Computed values

We ran DFT-PBEsol on the (110) facet of YAlC (#63) (thickness t = 16.2 Å) and found that its work function φ is 3.33 eV. When the (101) surface of Co5Pt4Ni4 (I4/m) (10.2 Å film) is calculated with DFT-r2SCAN, the work function φ is 4.53 eV. When the (100) surface of Ni3Al (Pmmn) (6.1 Å film) is calculated with WC, the work function φ is 4.90 eV. When the (100) surface of Ta2Nb (I4/mmm) (6.6 Å film) is calculated with vdW-DF-cx, the work function φ is 3.47 eV. When the (010) facet of Sc6Sb3AsSe2 (#12) (thickness t = 11.8 Å) is calculated with DFT-HSE06, the work function φ is 3.60 eV. We ran DFT-r2SCAN on the (110) facet of Sc3Pd2Zn (#123) (thickness t = 9.3 Å) and found that its work function φ is 3.61 eV. We ran DFT-r2SCAN on the (001) facet of Ag3Sn4 (#12) (thickness t = 5.5 Å) and found that its work function φ is 4.36 eV. We ran HLE16 on I(Se) in a sheet of VSe2 (doped with 7.14% iodine) (remark: doubtful) and found that its work function φ is 6.72 eV. We ran v2-sregTM on the (001) facet of Ce2Ni2Sn (#71) (thickness t = 3.9 Å) and found that its work function φ is 2.41 eV. When the (10-10) facet of LuAgSn (#186) (thickness t = 8.0 Å) is calculated with SOGGA, the work function φ is 4.44 eV. We ran TM on the (110) facet of CoPtNi3 (#107) (thickness t = 7.3 Å) and found that its work function φ is 5.05 eV. We ran DFT-PBEsol on the (0001) surface of Pt2Te (P63/mmc) (8.7 Å film) and found that its work function φ is 5.16 eV.